First-principles data

We ran DFT (PBEsol) on a (11-20)-cut slab of CuPtNb (around 9 angstroms thick, outermost copper swapped out for lithium) and found that its density of states within about 0.2 eV of the Fermi energy is 0.990 states/eV per atom.
We ran DFT-LDA on a (010) slab of NiZr₂S₄ (space group No. 8) (9.1 Å thin film) and found that its E_vac − E_VBM is 4.8 eV.
When ThP₂S₆ (space group No. 84) is calculated with PET-OMat-S+D3(BJ) (machine-learned potential), the atomic volume is 25 A^3/atom.
When Sc₃GeTe₂ (space group No. 70) is calculated with r2SCAN+SOC, the density of states within about 0.4 eV of the Fermi energy is 0.423 states/eV per atom.
When Ti-site Au (Au(Ti)) in CsCl-type RuTi (site fraction 1/16) is calculated with PBEsol+DMFT, the max. long-lived d moment (PM state) is 0.067 μ_B and the max. instantaneous d moment is 1.561 μ_B.
We ran PBEsol+U on vanadium-site Sn (Sn(V)) in magnesium metavanadate (space group No. 12) (site fraction 1/12) and found that its net spin magnetisation per cell is 0.999 μ_B and its highest spin magnetic moment among all atomic sites is 0.465 μ_B.
When In₂Pd₉Y (space group No. 123) is calculated with TM, the density of states within about 0.4 eV of the Fermi energy is 0.716 states/eV per atom.
We ran DFT (r2SCAN) on Th-site Y (Y(Th)) (4-fold site) in thorium(IV) nitride (space group No. 166) (site fraction 1/21) and found that its substitutional energy is 1.5 eV.
We ran DFT (r2SCAN) on a neutral H interstitial (Hᵢ) in Pd₄GeSe₈ (space group No. 166) (26-atom supercell) and found that its maximum host-atom displacement is 0.558 angstrom.
We ran rev-vdW-DF2 on Ta-site Sr (Sr(Ta)) in Heusler AlCo₂Ta (site fraction 1/8) (remark: doubtful: it includes the strain energy of another functional's geometry) and found that its substitutional energy is 2.9 eV.
We ran DFT (r2SCAN) on a neutral Ag vacancy defect (v(Ag)) (site 5 of 5) in Al₄CuAg₅ (space group No. 6) (40 atoms per supercell, pure elements as reference) and found that its formation energy E_f is 0.8 eV.
We ran DFT (PBEsol) on In₂Ca₄O (space group No. 141) and found that its density of states within about 0.4 eV of the Fermi energy is 0.320 states/eV per atom.
When a (100) slab of FeCuSb (space group No. 129) (3.8 Å thin film) is calculated with PBEsol+DMFT, the max. long-lived d moment (PM state) is 2.604 μ_B and the max. instantaneous d moment is 2.783 μ_B.
We ran hybrid DFT (HSE06) on AlScN₂ (space group No. 115) and found that its Debye temperature (elastic) is 641.6 K.
We ran DFT-LDA on the (10-11) surface of Ca4S3 (space group R-3m) (10.2 Å film) (remark: doubtful: it includes the strain energy of another functional's geometry) and found that its surface energy σ is 1.1 J m-2.
When HgZn₃Sr₄O₈ (space group No. 166) is calculated with MACE-MPA-0+D3(BJ) (machine-learned potential), the atomic volume is 19 A^3/atom.
When a neutral Sn-on-S antisite (Sn(S)) (next to 1 Pt and 2 Sn) in PtSnS₂Te₂ (space group No. 6) (24-atom supercell) is calculated with rev-vdW-DF2, the calculated electronic gap between occupied and empty levels is 0.000 eV.
When a neutral Ag vacancy defect (v(Ag)) (next to 6 Ag, 2 Au and 4 Pt) in Ag₂AuPt (space group No. 25) (32 atoms per supercell, pure elements as reference) is calculated with r2SCAN+D3(BJ)-ATM+SOC (remark: doubtful: it includes the strain energy of another functional's geometry), the formation energy E_f is 1.2 eV.
When Nb2Se3 (space group P3m1) is calculated with HSE06+D3(BJ), the density of states within about 0.2 eV of the Fermi energy is 0.376 states/eV per atom.
We ran hybrid DFT (HSE06) on a (110) slab of Ru₃B (space group No. 63) (5.3 Å thin film) (remark: doubtful: it includes the strain energy of another functional's geometry) and found that its surface energy σ is 3.6 J m-2.
We ran DFT (r2SCAN) on VNbO4 (space group C2/c) and found that its highest spin magnetic moment among all atomic sites is 1.538 μ_B.
When a (11-20) slab of B₂PSb (space group No. 160) (6.9 Å thin film) is calculated with LAK, the conduction band minimum below the vacuum level is 4.6 eV.
When Al₂Ga₈N₄As₅P (space group No. 6) is calculated with DFT (r2SCAN), the formation energy is -0.3 eV atom⁻¹.
When a neutral Ca vacancy in Sr3CaZn2 (space group P4/mmm) (24-atom cell) is calculated with BLYP, the density of states within about 0.4 eV of the Fermi energy is 0.837 states/eV per atom.
We ran DFT (PBEsol) on ZnMgGeSiO₆ (space group No. 9) and found that its formation energy is -2.3 eV atom⁻¹.
When a 2D sheet of bismuth selenobromide (space group No. 156) (number of layers: 1) is calculated with TPSS (remark: doubtful), the E_vac − E_VBM is 6.2 eV.
When Cu-site Li (Li(Cu)) in Al₂CuCo (space group No. 225) (site fraction 1/8) is calculated with WC, the density of states within about 0.4 eV of the Fermi energy is 0.512 states/eV per atom.
We ran hybrid DFT (HSE06) on a neutral Pd vacancy defect (v(Pd)) (site 4 of 4) in Tl₉Pd₁₃ (space group No. 164) (44-atom supercell) and found that its density of states within about 0.4 eV of the Fermi energy is 0.289 states/eV per atom.
When AlCoFe₄ (space group No. 123) is calculated with PET-OMat-S (machine-learned potential), the G_VRH is 79.76 GPa, the polycrystalline Young's modulus (Hill) is 199.9 GPa, the stiffness matrix element C11 is 192.1 GPa, the stiffness matrix element C12 is 95.90 GPa, the stiffness matrix element C13 is 108.9 GPa and the stiffness matrix element C33 is 207.8 GPa.
When the (11-20) surface of Zr2BTe (space group P63/mmc) (9.0 Å film) is calculated with hybrid DFT (HSE06), the calculated energy gap is 0.0 eV.
We ran r2SCAN+rVV10 on B4P3N (space group Imm2) and found that its hole conductivity effective mass (directional harmonic mean) is 0.340 mₑ.
We ran r2SCAN+rVV10 on Cr substituting for Mn in Hf2MnRh (space group P4/mmm) (1 in 8) and found that its substitutional energy is 0.8 eV.